First-principles data

1. PdPtLiZn (I4/mmm, no. 139), constrained to the PdPtAuZn lattice: vdW-DF2 density of states within about 0.2 eV of the Fermi energy 0.314 states/eV per atom
2. In$_{3}$Al$_{4}$P$_{4}$As$_{3}$ (R3m, no. 160), at 6 gigapascals: DFT (PBEsol) electron effective mass 0.34 mₑ
3. Ir$_{2}$Co$_{3}$PtAl$_{2}$ (Pmmm, no. 47), ε$_{biax}$ = +1% in the (001) plane: DFT (PBEsol) total magnetic moment per atom 0.58 μB/atom
4. CrCo$_{3}$ (Pmmm, no. 47): MACE-MPA-0 (machine-learned potential) VRH shear modulus G 114.6 GPa, Young's modulus E in the Hill approximation 292.3 GPa, Poisson's ratio ν$_{H}$ in the Hill approximation 0.276, polycrystalline longitudinal sound velocity 6.482 km/s, shear sound speed (polycrystalline) 3.608 km/s, Debye temperature from elastic constants 541.3 K
5. Lu$_{2}$IrCo (P4/mmm, no. 123): MS-PBEl density of states within about 0.2 eV of the Fermi energy 0.398 states/eV per atom, Fermi-surface average of v$_{F}$ 5.979 10⁵ m/s, spin polarization ratio near the Fermi energy -2.90 %, maximum site-projected spin moment 1.270 μB
6. GeTe$_{2}$ (P4$_{1}$2$_{1}$2, no. 92): PBEsol0 computed energy gap 1.71 eV [expt.: GeTe2 (amorphous): optical gap = 0.85 eV (film, as-deposited by vacuum evaporation, Tauc plot)]
7. Pb$_{3}$MgHg$_{2}$Te$_{6}$ (Cmmm, no. 65), at 2 gigapascals: DFT (r2SCAN) density of states within about 0.4 eV of the Fermi energy 0.258 states/eV per atom
8. MnCo$_{2}$Ni$_{9}$ (P4/mmm, no. 123): optB88-vdW density of states within about 0.4 eV of the Fermi energy 1.248 states/eV per atom, spin polarization ratio near the Fermi energy -55.31 %, maximum site-projected spin moment 3.248 μB
9. MgGeAs2 (I-42d): DFT (PBEsol) volume per atom 24.7 Å³/atom
10. In$_{2}$Al$_{4}$PSb$_{5}$ (Cm, no. 8), ε$_{biax}$ = -3.6% in the (001) plane: DFT (r2SCAN) volume per atom 28.2 Å³/atom
11. Cd$_{3}$HgS$_{4}$ (Amm2, no. 38): DFT (PBEsol) electron effective mass 0.07 mₑ
12. Cr$_{8}$Al (I4/mmm, no. 139), +0.5% [001] uniaxial strain: PET-OMat-S (machine-learned potential) strain-induced change in total energy 0.280 meV/atom, uniaxial stress σ (positive in tension) 1.510 GPa
13. BaEuCu2Se2F2 (P4mm), +1% biaxial strain in the (001) plane: hybrid DFT (HSE06) total magnetic moment per atom 0.88 μB/atom
14. Pt$_{3}$Ge (P6$_{3}$/mmc, no. 194): hybrid DFT (HSE06) ΔH$_{f}$ -0.24 eV/atom
15. VGaF$_{3}$ (Pm$\bar{3}$m, no. 221), ε$_{biax}$ = -1% in the (001) plane: DFT (PBEsol) total magnetic moment per atom 0.00 μB/atom
16. G-phase MnAl$_{12}$, +1.5% [111] uniaxial strain: LAK density of states within about 0.4 eV of the Fermi energy 0.262 states/eV per atom